Calculated properties

At the DFT (r2SCAN) level, Bi substituting for Ti in TiGeO4 [Pnc2] (1 in 4) (remark: doubtful: the moment doesn't fit the electron count, so bands are partly filled on this k-mesh) shows a net spin moment of the cell of 0.719 μB and a largest spin moment on one atom of 0.131 μB. According to DFT (PBE), a neutral Sb-on-Al antisite in InAlAsSb [Pmm2] (32-atom cell) (remark: doubtful) has a net spin moment of the cell of 0.249 μB and a largest spin moment on one atom of 0.034 μB. At the LAK level, a neutral Cr-on-Au antisite in AuCrS2 [R-3m] (32-atom cell) shows a net spin moment of the cell of 5 μB and a largest spin moment on one atom of 4.126 μB. At the r²SCAN+rVV10 level, the neutral V_As defect in Al3PAs2 [Imm2, orthorhombic] (calculated in a cell of 30 atoms) shows a net spin moment of the cell of 1 μB and a largest spin moment on one atom of 0.068 μB. At the DFT (LDA) level, the neutral V_Si defect (site 2 of 2) in GeSi5N8 [I-4, tetragonal] (calculated in a cell of 28 atoms) shows a net spin moment of the cell of 4 μB and a largest spin moment on one atom of 0.661 μB. According to hybrid DFT (HSE06), Al substituting for Zn (next to 4 Se) in Mg2Zn2SSe3 [P3m1] (12.5% Al) (remark: doubtful) has a net spin moment of the cell of 0.000 μB and a largest spin moment on one atom of 0.000 μB. According to PBEsol0, the neutral V_In defect in Al3InSb4 [P-43m, cubic] (calculated in a cell of 32 atoms) has a net spin moment of the cell of 3 μB and a largest spin moment on one atom of 0.229 μB. According to PBE+D3, the neutral V_F defect in sodium tetrafluoroaurate(III) [I4/mcm, tetragonal] (calculated in a cell of 24 atoms) has a net spin moment of the cell of 0.999 μB and a largest spin moment on one atom of 0.500 μB. At the DFT (PBEsol) level, the neutral V_Si defect in chalcopyrite magnesium silicon nitride (calculated in a cell of 32 atoms) shows a net spin moment of the cell of 4 μB and a largest spin moment on one atom of 0.527 μB. According to DFT (PBE), a neutral Cl vacancy (next to 3 K and 3 Na) in K2NaCl3 [P-3m1] (under -1.2% of biaxial strain in the (0001) plane ({111} on the underlying cubic axes), 24-atom cell) has a net spin moment of the cell of 0.939 μB and a largest spin moment on one atom of 0.011 μB. At the revPBE level, the Te_I defect (next to 3 Ni) in a sheet of FeNiI4 (Te doping level: 4.17%) shows a net spin moment of the cell of 33.09 μB and a largest spin moment on one atom of 3.408 μB. According to PBE+D3(BJ), the neutral V_Al defect (4-fold site) in Al4SiO8 [C2/m, monoclinic] (calculated in a cell of 26 atoms) has a net spin moment of the cell of 3 μB and a largest spin moment on one atom of 0.631 μB.